DFT results

A slab cut parallel to the (110) plane of Cs2In2As2S (about 12 Å thick (on the ordered crystal's own axes)) was studied in DFT-LDA, where its calculated band gap equals 1.0 eV.

Within HSE06 hybrid DFT, In_{Si} in ordered HfGe0.5Si0.5O4 in Cmm2 (1 in 4) (remark: doubtful: it includes the strain energy of another functional's geometry) is found to have an energy of substitution of 5.7 eV.

Vac_{Pt}^{0} (site 3 of 5) in Mg3Pt12Ge in P4/mmm (32-atom cell, from the pure elements) was studied in DFT (PBEsol), where its formation enthalpy equals 1.9 eV.

Within PBEsol+SOC, RhNiCu4 in P4/mmm is found to have a mean density of states in a window of roughly ±0.2 eV centred on EF of 0.824 states/eV per atom.

Within r2SCAN+SOC, the (110) BaCaZn surface in I4mm (13.6 Å film) is found to have a calculated band gap of 0.0 eV.

chalcopyrite AgGaSe2 was studied in SOGGA, where its bulk modulus equals 63 GPa. Experimentally, it has a bulk modulus of 65 GPa (chalcopyrite).

Within EV93, AuCu3Zn4 in P4/mmm is found to have a mean density of states in a window of roughly ±0.4 eV centred on EF of 0.250 states/eV per atom.

The (10-10) surface of CaNi2 in P63/mmc (4.3 Å film) was studied in HSE03 (remark: doubtful: it includes the strain energy of another functional's geometry), where its specific surface energy equals 0.5 J m⁻².

MnRh3Ga2 in P-3m1 was studied in SevenNet-0 (machine-learned potential) (remark: without LO-TO splitting), where its highest optical phonon frequency at Γ equals 211 1/cm.

the (10-11) PtAg surface in R-3m (9.6 Å film) was studied in HSEsol, where its calculated band gap equals 0.0 eV.

Within HSE06 hybrid DFT, a slab cut parallel to the (11-20) plane of Ti2SnN (about 8 Å thick (on the ordered crystal's own axes), with Si for the outermost Sn) is found to have a mean density of states in a window of roughly ±0.2 eV centred on EF of 0.323 states/eV per atom, a spin polarisation in the vicinity of the Fermi level of 1.36 % and a largest local magnetic moment (spin contribution) of 0.456 μ_B.

Within optB88-vdW, Zr substituting for Ti in TiV5 in C2/m (1 in 4) is found to have a mean density of states in a window of roughly ±0.4 eV centred on EF of 1.588 states/eV per atom.

B_{i}^{0} in MgZr3N in Pmmm (30-atom cell) was studied in DFT (PBEsol), where its mean density of states in a window of roughly ±0.4 eV centred on EF equals 0.568 states/eV per atom.

H_{i}^{0} in B1 SrS (32-atom cell) was studied in r2SCAN meta-GGA (remark: doubtful), where its largest local magnetic moment (spin contribution) equals 0.491 μ_B.

Within DFT (PBEsol), a slab cut parallel to the (001) plane of Sr2TcO4 (about 13 Å thick, with Pb for the outermost Sr) is found to have a mean density of states in a window of roughly ±0.2 eV centred on EF of 0.350 states/eV per atom.

Hf5Te4 in I4/m was studied in r2SCAN meta-GGA, where its unit-cell edge length a equals 10.73 Å and its lattice parameter c equals 3.787 Å.